Calculated properties

ωB97M-V/SMD//B3LYP-D4 run on reaction of the F⁻ anion with SiH2(OH)–Ge(SiH3)3 (model compound for SiGe) that cleaves the Si–Ge linkage in water, with 3 extra explicit water molecules and 1 M etchant, via an associative route (remark: this method missed its lab check) finished: electronic energy ΔE of the prereaction complex referenced to the free reactants = -52.0 kJ/mol, ΔE‡_el (separated reactants → TS1, Si-F bond formation) = -37.9 kJ/mol, electronic energy of the first intermediate (adduct) relative to the separated reactants = -53.6 kJ/mol, electronic energy of the second transition state (Si–Ge bond breaking) with respect to the isolated reactants = -27.9 kJ/mol, Eel(INT2, bond cleaved, new group on the center) − Eel(separated reactants) = -81.2 kJ/mol, electronic energy of the third transition state (hydrogen transfer) with respect to the separated reactants = -40.2 kJ/mol
ωB97M-V/SMD//B3LYP-D4 run on Si nitride Si-N bond cleavage by F⁻ (Si(NH2)2F-NHSiH3 cluster, water as solvent), with 6 extra explicit water molecules and 1 M etchant, via an associative route (remark: this method missed its lab check) finished: electronic energy ΔE of the prereaction complex referenced to the free reactants = -47.5 kJ/mol, ΔE‡_el (separated reactants → TS1, Si-O bond formation) = -23.0 kJ/mol, electronic energy of the first intermediate (adduct) relative to the separated reactants = -41.3 kJ/mol, Eel(TS2, 2 H transfers) − Eel(separated reactants) = -6.3 kJ/mol, electronic energy of the adduct intermediate IM2 with respect to the separated reactants = -15.1 kJ/mol, electronic energy of the third transition state (hydrogen transfer) with respect to the separated reactants = -13.2 kJ/mol
ωB97M-V/SMD//B3LYP-D4 run on Si–Si bond rupture on H₂O attack in aqueous medium (silicon represented by the cluster SiF3–SiH3), pure water, 3 explicit water molecules added, via the associative pathway (remark: this method missed its lab check) finished: electronic energy ΔE of the prereaction complex referenced to the free reactants = -24.4 kJ/mol, electronic energy change from the isolated reactants to the first TS (silicon–oxygen bond formation and hydrogen transfer) = 4.7 kJ/mol, ΔEel(separated reactants → intermediate adduct) = -37.4 kJ/mol, electronic energy of the second transition state relative to the separated reactants (Si-Si breaks and 3 H transfers) = 56.4 kJ/mol, ΔE_elec of the product complex vs. separated reactants = -138.7 kJ/mol
ωB97M-V/SMD//B3LYP-D4 run on the aqueous cleavage of the Si-N bond of SiH-NH at a corner of the cage Si4(NH)6, whose other corners bear H (a cluster model of silicon nitride) by HF, 3 further explicit waters, etchant at 1 mol/L, associative path (remark: this method missed its lab check) finished: electronic energy ΔE of the prereaction complex referenced to the free reactants = -50.8 kJ/mol, ΔE‡_el (separated reactants → TS1, Si-F bond formation) = -46.1 kJ/mol, ΔEel(separated reactants → intermediate adduct) = -110.0 kJ/mol, electronic energy of the second transition state (Si–N bond breaking) with respect to the isolated reactants = -108.9 kJ/mol, ΔE_elec of the product complex vs. separated reactants = -177.0 kJ/mol
ωB97M-V/SMD//B3LYP-D4 run on reaction Ge(OH)3-OGe(OH)3 + HO2⁻ (aq, Ge-O cleavage, anion O-O bond kept, GeO2 cluster model), with 3 extra explicit water molecules and 1 M etchant, via an associative route (remark: this method missed its lab check) finished: electronic energy ΔE of the prereaction complex referenced to the free reactants = -100.2 kJ/mol, electronic energy change from the isolated reactants to the first TS (germanium–oxygen bond formation and hydrogen transfer) = -74.9 kJ/mol, ΔEel(separated reactants → intermediate adduct) = -113.0 kJ/mol, electronic energy of the second transition state (Ge–O bond breaking) with respect to the isolated reactants = -69.0 kJ/mol, ΔE_elec of the product complex vs. separated reactants = -107.9 kJ/mol
ωB97M-V/SMD//B3LYP-D4 run on acidic Si–N hydrolysis (cluster: Si(OH)3-NHCH3, model for: SiCN, etchant: aq. H3O⁺), with 3 extra explicit water molecules and 1 M etchant, via an associative route (remark: this method missed its lab check) finished: electronic energy ΔE of the prereaction complex referenced to the free reactants = -96.1 kJ/mol, ΔE‡_el (separated reactants → TS1, Si-O bond formation) = -92.0 kJ/mol, ΔEel(separated reactants → intermediate adduct) = -105.4 kJ/mol, E_elec(TS2, Si–N breaking and H transfer) − E_elec(separated reactants) = -53.2 kJ/mol, ΔE_elec of the product complex vs. separated reactants = -162.6 kJ/mol
ωB97M-V/SMD//B3LYP-D4 run on Ge-N bond-breaking reaction in wet etching of an oxidized germanium nitride surface (modeled as the cluster Ge(OH)3-NH2) by aqueous OH⁻, with 3 extra explicit water molecules and 1 M etchant, via an associative route (remark: this method missed its lab check) finished: electronic energy ΔE of the prereaction complex referenced to the free reactants = -80.7 kJ/mol, electronic energy change from the isolated reactants to the first TS (germanium–oxygen bond formation and hydrogen transfer) = -44.0 kJ/mol, electronic energy of the first intermediate (adduct) relative to the separated reactants = -91.4 kJ/mol, ΔE_elec of the H-transfer transition state TS2 vs. separated reactants = -60.2 kJ/mol, electronic energy of the adduct intermediate IM2 with respect to the separated reactants = -86.7 kJ/mol, electronic energy of the third transition state (hydrogen transfer) with respect to the separated reactants = -72.6 kJ/mol
ωB97M-V/SMD//B3LYP-D4 run on cleavage of the In–Sb bond by aqueous OH⁻ in the In(OH)2(H2O)-SbH2 cluster model of InSb, 1 M etchant, +3 explicit H2O, hydrolytic cleavage (remark: this method missed its lab check; includes the metal's uptake of water; the metal may hold too few waters) finished: electronic energy ΔE of the prereaction complex referenced to the free reactants = -117.5 kJ/mol, electronic energy of the intermediate relative to the separated reactants (with the bond broken and no new group other than water on the metal) = -22.2 kJ/mol, ΔE_elec of the H-transfer transition state TS2 vs. separated reactants = 28.1 kJ/mol, ΔE_elec of the product complex vs. separated reactants = -42.0 kJ/mol
ωB97M-V/SMD//B3LYP-D4 run on aqueous oxidation of the Si-C bond of Si(OH)3-CH3 (a cluster model of a low-k organosilicate) by H2O2 with F⁻, multi-step oxidation pathway, 3 extra explicit waters, 1 mol L⁻¹ pre-associated etchant (remark: this method missed its lab check) finished: electronic energy ΔE of the prereaction complex referenced to the free reactants = -57.1 kJ/mol, electronic energy change from the isolated reactants to the first TS (silicon–oxygen bond formation and hydrogen transfer) = 22.3 kJ/mol, ΔEel(separated reactants → intermediate adduct) = 10.2 kJ/mol, ΔE_elec of the product complex vs. separated reactants = -386.9 kJ/mol
ωB97M-V/SMD//B3LYP-D4 run on the aqueous cleavage of the Si-N bond of Si(NH2)(OH)2-N(SiH3)2 (a cluster model of silicon nitride) by H3PO4, 3 further explicit waters, etchant at 1 mol/L, associative path (remark: this method missed its lab check) finished: electronic energy ΔE of the prereaction complex referenced to the free reactants = -84.9 kJ/mol, ΔE‡_el (separated reactants → TS1, Si-O bond formation) = -79.7 kJ/mol, electronic energy of the first intermediate (adduct) relative to the separated reactants = -108.4 kJ/mol, ΔE_elec of the H-transfer transition state TS2 vs. separated reactants = -55.1 kJ/mol, electronic energy of the adduct intermediate IM2 with respect to the separated reactants = -93.0 kJ/mol, ΔE(TS3, Si–N cleavage) relative to isolated reactants = -77.5 kJ/mol
ωB97M-V/SMD//B3LYP-D4 run on aqueous Si–H cleavage reaction between HCl and Si(OSiH3)3-H (a molecular model of the native oxide layer on Si), microsolvated by 3 additional H2O, c(preassociated etchant) = 1 mol/L, direct path without an adduct (remark: this method missed its lab check) finished: electronic energy ΔE of the prereaction complex referenced to the free reactants = -33.6 kJ/mol, electronic energy of the transition state relative to the separated reactants (Si-Cl forms, Si-H breaks and 2 H transfers) = 76.6 kJ/mol, ΔE_elec of the product complex vs. separated reactants = -50.1 kJ/mol
ωB97M-V/SMD//B3LYP-D4 run on Si-O bond-breaking step for hydridosilsesquioxane (cluster model SiH2(OH)-OSiH3) reacting with OH⁻ in water, with 3 extra explicit water molecules and 1 M etchant, via an associative route (remark: this method missed its lab check) finished: electronic energy ΔE of the prereaction complex referenced to the free reactants = -81.8 kJ/mol, electronic energy of the first saddle point (Si–O bond making with 2 H transfers) relative to the separated-reactant asymptote = -27.8 kJ/mol, ΔEel(separated reactants → intermediate adduct) = -75.7 kJ/mol, electronic energy of the second transition state (Si–O bond breaking) with respect to the isolated reactants = -57.0 kJ/mol, ΔE_elec of the product complex vs. separated reactants = -85.6 kJ/mol